First-principles data

KNa₂YCl₆ in No. 146 by MACE-MPA-0 (machine-learned potential) -> VRH shear modulus G 6.98 GPa, Young's modulus (Voigt–Reuss–Hill average) 18.36 GPa, c11 26.60 GPa, c12 13.00 GPa, c13 11.39 GPa, c33 24.16 GPa
YNiIn5 in P4/mmm by PET-OMat-S (machine-learned potential) -> VRH shear modulus G 28.02 GPa, Young's modulus (Voigt–Reuss–Hill average) 72.84 GPa, c11 99.52 GPa, c12 31.84 GPa, c13 44.09 GPa, c33 109.4 GPa
GeO in Pnma by rev-vdW-DF2 -> VRH shear modulus G 20.03 GPa, Young's modulus (Voigt–Reuss–Hill average) 48.97 GPa, Poisson's ratio (Hill) 0.222
Sr₃VN₃ in No. 63 by MACE-MPA-0 (machine-learned potential) -> VRH shear modulus G 36.82 GPa, Young's modulus (Voigt–Reuss–Hill average) 93.70 GPa, Poisson's ratio (Hill) 0.272, longitudinal wave velocity of the polycrystalline aggregate 5.117 km/s, transverse sound velocity vt of the polycrystalline aggregate 2.863 km/s, Debye characteristic temperature from elastic data 356.9 K
Fe₂V₂O₇ in No. 15 by PET-OMat-S (machine-learned potential) -> VRH shear modulus G 27.52 GPa, Young's modulus (Voigt–Reuss–Hill average) 73.52 GPa, Poisson's ratio (Hill) 0.336, longitudinal wave velocity of the polycrystalline aggregate 5.721 km/s, transverse sound velocity vt of the polycrystalline aggregate 2.846 km/s, Debye characteristic temperature from elastic data 390.2 K
CoPt₅Zn₄ in No. 123 by MACE-MPA-0 (machine-learned potential) -> VRH shear modulus G 72.61 GPa, Young's modulus (Voigt–Reuss–Hill average) 193.0 GPa, c11 310.0 GPa, c12 103.1 GPa, c13 154.9 GPa, c33 248.2 GPa
CoAgSn₂ in No. 164 by PET-OMat-S (machine-learned potential) -> VRH shear modulus G 26.45 GPa, Young's modulus (Voigt–Reuss–Hill average) 71.20 GPa, c11 111.8 GPa, c12 67.81 GPa, c13 52.37 GPa, c33 124.0 GPa
Nb₅MoSn₂ in No. 115 by PET-OMat-S (machine-learned potential) -> VRH shear modulus G 49.57 GPa, Young's modulus (Voigt–Reuss–Hill average) 134.8 GPa, c11 229.6 GPa, c12 131.2 GPa, c13 115.3 GPa, c33 252.0 GPa
manganese dihydride (MnH₂) in No. 60, lattice parameters set to MgH₂ values by PET-OMat-S (machine-learned potential) -> VRH shear modulus G 13.66 GPa, Young's modulus (Voigt–Reuss–Hill average) 13.77 GPa, Poisson's ratio (Hill) -0.496, longitudinal wave velocity of the polycrystalline aggregate 2.555 km/s, transverse sound velocity vt of the polycrystalline aggregate 2.085 km/s, Debye characteristic temperature from elastic data 304.1 K
Rb₂ZnGeSe₄ in No. 125 by PET-OMAD-S (machine-learned potential) -> VRH shear modulus G 15.58 GPa, Young's modulus (Voigt–Reuss–Hill average) 38.19 GPa, highest Gamma-point phonon wavenumber of the calculated cell 276.3 cm^-1, relative energy vs. I-42m ordering 7.301 meV atom⁻¹, Poisson's ratio (Hill) 0.225, longitudinal wave velocity of the polycrystalline aggregate 3.038 km/s
ordered Hf₀.₅Zr₀.₅IrCoCd in No. 115 by MACE-MPA-0 (machine-learned potential) -> VRH shear modulus G 47.77 GPa, Young's modulus (Voigt–Reuss–Hill average) 130.5 GPa, c11 257.0 GPa, c12 77.41 GPa, c13 151.1 GPa, c33 186.7 GPa
Mg₂InBi₅ in No. 139 by PET-OMat-S (machine-learned potential) (remark: doubtful: it relaxed to a cell whose proportions differ from the given one's by over 8%) -> VRH shear modulus G 4.21 GPa, Young's modulus (Voigt–Reuss–Hill average) 12.23 GPa, c11 48.28 GPa, c12 45.13 GPa, c13 37.14 GPa, c33 53.45 GPa